## V₄FeIr₅ (P4/mmm, tetragonal)
DFT (PBEsol) results
D_calc: 15.24 g/cm3
average nearest-neighbor distance ⟨dNN⟩: 2.637 Å
unit-cell parameter a: 2.700 Å
lattice parameter c: 18.25 Å
mean bond length between the Fe site and its 12 nearest neighbours: 2.645 Å

## Hf6Zn4CdSi (Cmmm)
r2SCAN meta-GGA results
D_calc: 11.28 g/cm3
average nearest-neighbor distance ⟨dNN⟩: 2.847 Å
unit-cell parameter a: 4.264 Å
b-axis lattice constant: 12.89 Å
lattice parameter c: 7.893 Å
mean bond length between the Hf site and its 14 nearest neighbours: 3.093 Å

## MgCu₂Cl₆ (C2/m, monoclinic)
r2SCAN+rVV10 results
D_calc: 3.206 g/cm3
average nearest-neighbor distance ⟨dNN⟩: 2.312 Å
unit-cell parameter a: 14.78 Å
b-axis lattice constant: 3.649 Å
lattice parameter c: 7.226 Å
lattice parameter β (conventional cell): 104.6 °

## V₂ReS₆ (Cm, monoclinic)
r2SCAN+D3(BJ) results
D_calc: 5.264 g/cm3
average nearest-neighbor distance ⟨dNN⟩: 2.337 Å
unit-cell parameter a: 5.427 Å
b-axis lattice constant: 9.402 Å
lattice parameter c: 6.208 Å
lattice parameter β (conventional cell): 106.9 °

## C₁₈H₁₂P₄ (P-1, triclinic)
r2SCAN+D3(BJ) results
D_calc: 1.375 g/cm3
average nearest-neighbor distance ⟨dNN⟩: 1.202 Å
unit-cell parameter a: 5.186 Å
b-axis lattice constant: 8.527 Å
lattice parameter c: 10.04 Å
mean first-shell distance at the P site: 1.690 Å

## Sr₂HfNbSe₆ (P4/mmm, tetragonal)
r2SCAN meta-GGA results
D_calc: 5.653 g/cm3
average nearest-neighbor distance ⟨dNN⟩: 2.771 Å
unit-cell parameter a: 5.128 Å
lattice parameter c: 10.28 Å
mean bond length between the Se site and its 2 nearest neighbours: 2.566 Å

## Hf5Mn4Fe (P4/mmm)
DFT (PBEsol) results
D_calc: 12.85 g/cm3
average nearest-neighbor distance ⟨dNN⟩: 2.694 Å
unit-cell parameter a: 3.112 Å
lattice parameter c: 15.58 Å
mean bond length between the Fe site and its 8 nearest neighbours: 2.691 Å

## Sb₄Te₃ (R-3m, rhombohedral)
r2SCAN+rVV10 results
D_calc: 6.403 g/cm3
average nearest-neighbor distance ⟨dNN⟩: 3.010 Å
unit-cell parameter a: 4.314 Å
lattice parameter c: 41.98 Å
mean first-shell distance at the Te site: 3.091 Å
observed: a = 4.26, c = 41.55 Å (laitakarite type)

## PbZn₂SSe₂ (P3m1, trigonal)
DFT (PBEsol) results
D_calc: 7.151 g/cm3
average nearest-neighbor distance ⟨dNN⟩: 2.645 Å
unit-cell parameter a: 3.827 Å
lattice parameter c: 19.33 Å
mean bond length between the Zn site and its 6 nearest neighbours: 2.625 Å

## AlAg₅Zn₂ (I4/mmm, tetragonal)
r2SCAN meta-GGA results
D_calc: 8.954 g/cm3
average nearest-neighbor distance ⟨dNN⟩: 2.759 Å
unit-cell parameter a: 6.374 Å
lattice parameter c: 6.364 Å
mean bond length between the Al site and its 14 nearest neighbours: 2.941 Å

## Fe7Sn (I4/mmm)
r2SCAN meta-GGA results
D_calc: 8.287 g/cm3
average nearest-neighbor distance ⟨dNN⟩: 2.514 Å
unit-cell parameter a: 4.146 Å
lattice parameter c: 11.88 Å

## Na2SiSe3 (P21/c)
HSE06 hybrid DFT results
D_calc: 3.224 g/cm3
average nearest-neighbor distance ⟨dNN⟩: 2.481 Å
unit-cell parameter a: 6.424 Å
b-axis lattice constant: 7.825 Å
lattice parameter c: 14.22 Å
lattice parameter β (conventional cell): 116.4 °

## SrFe₂ZrO₆ (P4/mmm, tetragonal)
DFT (PBEsol) results
D_calc: 6.279 g/cm3
average nearest-neighbor distance ⟨dNN⟩: 1.999 Å
unit-cell parameter a: 3.706 Å
lattice parameter c: 7.441 Å
mean bond length between the Fe site and its 6 nearest neighbours: 1.871 Å

## Co2Fe5Pd3 (P2/m)
DFT (PBEsol) results
D_calc: 9.620 g/cm3
average nearest-neighbor distance ⟨dNN⟩: 2.472 Å
unit-cell parameter a: 4.397 Å
b-axis lattice constant: 2.685 Å
lattice parameter c: 10.49 Å
lattice parameter β (conventional cell): 92.86 °

## iron thiochromite (Fd-3m, cubic), uniaxial strain ε = -0.5% along [001]
DFT (PBEsol) results
D_calc: 4.200 g/cm3
average nearest-neighbor distance ⟨dNN⟩: 2.257 Å
shortest Cr nearest-neighbour distance: 2.354 Å
distance from chromium to the furthest atom in its first coordination sphere: 2.358 Å
mean ε_trans: 0.152 %
observed: unstrained FeCr2S4 (daubréelite, Fd-3m): density = 3.866 g/cm³ (X-ray density)

## Ag₃Cu₂NiBi₂ (R3m, rhombohedral)
r2SCAN meta-GGA results
D_calc: 10.70 g/cm3
average nearest-neighbor distance ⟨dNN⟩: 2.739 Å
unit-cell parameter a: 4.633 Å
lattice parameter c: 23.23 Å
mean first-shell distance at the Bi site: 3.013 Å

## TiTaO4 (I-4m2)
r2SCAN meta-GGA results
D_calc: 6.455 g/cm3
average nearest-neighbor distance ⟨dNN⟩: 1.992 Å
unit-cell parameter a: 3.910 Å
lattice parameter c: 9.851 Å
mean bond length between the Ta site and its 6 nearest neighbours: 1.990 Å

## KAgO2 (Cmcm)
HSE06 hybrid DFT results
D_calc: 3.853 g/cm3
average nearest-neighbor distance ⟨dNN⟩: 2.158 Å
unit-cell parameter a: 4.318 Å
b-axis lattice constant: 12.14 Å
lattice parameter c: 5.884 Å
smallest separation between any silver atom and another atom: 1.982 Å

## Ge₃Sn₄ (P-3m1, trigonal)
DFT (PBEsol) results
D_calc: 6.773 g/cm3
average nearest-neighbor distance ⟨dNN⟩: 2.852 Å
unit-cell parameter a: 4.115 Å
lattice parameter c: 11.58 Å
mean bond length between the Ge site and its 8 nearest neighbours: 3.037 Å

## La2Cd6SiGe (Amm2)
r2SCAN meta-GGA results
D_calc: 7.387 g/cm3
average nearest-neighbor distance ⟨dNN⟩: 2.807 Å
unit-cell parameter a: 6.277 Å
b-axis lattice constant: 6.279 Å
lattice parameter c: 12.01 Å
mean first-shell distance at the Cd site: 2.788 Å

## IrRh₂Co₂Pt₃ (Fmmm, orthorhombic)
DFT (PBEsol) results
D_calc: 16.93 g/cm3
average nearest-neighbor distance ⟨dNN⟩: 2.670 Å
unit-cell parameter a: 7.546 Å
b-axis lattice constant: 7.555 Å
lattice parameter c: 7.578 Å
mean bond length between the Pt site and its 12 nearest neighbours: 2.673 Å

## TaNbS₅ (Immm, orthorhombic)
r2SCAN meta-GGA results
D_calc: 4.182 g/cm3
average nearest-neighbor distance ⟨dNN⟩: 2.383 Å
unit-cell parameter a: 4.895 Å
b-axis lattice constant: 9.496 Å
lattice parameter c: 14.84 Å
mean first-shell distance at the S site: 2.424 Å

## Fe₆InSi (P-6m2, hexagonal)
DFT (PBEsol) results
D_calc: 8.233 g/cm3
average nearest-neighbor distance ⟨dNN⟩: 2.482 Å
unit-cell parameter a: 5.184 Å
lattice parameter c: 4.143 Å
mean bond length between the In site and its 12 nearest neighbours: 2.610 Å

## ordered InP₀.₅As₀.₅ (P-4m2, tetragonal)
r2SCAN meta-GGA results
D_calc: 5.143 g/cm3
average nearest-neighbor distance ⟨dNN⟩: 2.587 Å
unit-cell parameter a: 4.247 Å
lattice parameter c: 6.005 Å
smallest separation between any indium atom and another atom: 2.573 Å

## Cs₂CdPbO₄ (P-1, triclinic)
r2SCAN meta-GGA results
D_calc: 7.440 g/cm3
average nearest-neighbor distance ⟨dNN⟩: 2.430 Å
unit-cell parameter a: 7.062 Å
b-axis lattice constant: 7.876 Å
lattice parameter c: 9.331 Å

## V5IrSi2 (P-4m2)
r2SCAN meta-GGA results
D_calc: 8.146 g/cm3
average nearest-neighbor distance ⟨dNN⟩: 2.396 Å
unit-cell parameter a: 4.640 Å
lattice parameter c: 4.763 Å
mean bond length between the Ir site and its 14 nearest neighbours: 2.727 Å

## AgMnPO₅ (P-1, triclinic)
r2SCAN meta-GGA results
D_calc: 5.221 g/cm3
average nearest-neighbor distance ⟨dNN⟩: 1.700 Å
unit-cell parameter a: 5.371 Å
b-axis lattice constant: 5.378 Å
lattice parameter c: 6.911 Å
mean bond length between the Ag site and its 6 nearest neighbours: 2.435 Å

## Ba₂Sr₂SnS₅ (P1, triclinic), P1 ordered phase, 50% dissimilar pairs
DFT (PBEsol) results
D_calc: 4.267 g/cm3
average nearest-neighbor distance ⟨dNN⟩: 2.916 Å
unit-cell parameter a: 7.453 Å
b-axis lattice constant: 7.465 Å
lattice parameter c: 11.42 Å

## Y₃Si (Pm-3m, cubic)
r2SCAN meta-GGA results
D_calc: 4.852 g/cm3
average nearest-neighbor distance ⟨dNN⟩: 3.292 Å
unit-cell parameter a: 4.655 Å
mean bond length between the Y site and its 12 nearest neighbours: 3.292 Å

## Pb5MgSeTe5 (P3m1)
HSE06 hybrid DFT results
D_calc: 7.648 g/cm3
average nearest-neighbor distance ⟨dNN⟩: 3.140 Å
unit-cell parameter a: 4.485 Å
lattice parameter c: 22.15 Å
mean bond length between the Mg site and its 6 nearest neighbours: 2.981 Å

## Hf₂ZrNbO₈ (C2/m, monoclinic)
r2SCAN meta-GGA results
D_calc: 7.468 g/cm3
average nearest-neighbor distance ⟨dNN⟩: 2.057 Å
unit-cell parameter a: 9.688 Å
b-axis lattice constant: 6.365 Å
lattice parameter c: 4.825 Å
lattice parameter β (conventional cell): 90.43 °

## Fe₂Mn₃Pd₄ (C2/m, monoclinic)
DFT (PBEsol) results
remark: not the ground state
D_calc: 9.467 g/cm3
average nearest-neighbor distance ⟨dNN⟩: 2.634 Å
unit-cell parameter a: 8.339 Å
b-axis lattice constant: 3.818 Å
lattice parameter c: 8.020 Å
lattice parameter β (conventional cell): 105.3 °